Computed values

| Crystal | Space group | Theory | Remark | Energy of mixing from Zr3Se2 and Zr3S2 in the I4/mmm structure [meV/atom] |
|---|---|---|---|---|
| Zr3SeS | No. 63 | OFR2 | doubtful: it includes the strain energy of another functional's geometry | 14.88 |